First-principles data

Rb$_{2}$AsH (Cmcm), cesium at the rubidium position (CsRb), 1 in 16; HSE06; computed width of the largest electronic gap close to E$_{F}$ 1.600 eV; computed ε(lowest unoccupied) − ε(highest occupied) 1.600 eV
Sr$_{4}$GeS$_{5}$ (I4); mBEEF; computed width of the largest electronic gap close to E$_{F}$ 3.126 eV; computed ε(lowest unoccupied) − ε(highest occupied) 3.126 eV
CsAgAu$_{2}$Se$_{2}$ (C2/m), neutral antisite gold on the cesium sublattice (AuCs), 36-atom cell; MS-PBEl; computed width of the largest electronic gap close to E$_{F}$ 1.508 eV; computed ε(lowest unoccupied) − ε(highest occupied) 1.508 eV
Sr$_{2}$CdAs$_{2}$ (Cmc2$_{1}$); HSE06; computed width of the largest electronic gap close to E$_{F}$ 1.192 eV; computed ε(lowest unoccupied) − ε(highest occupied) 1.192 eV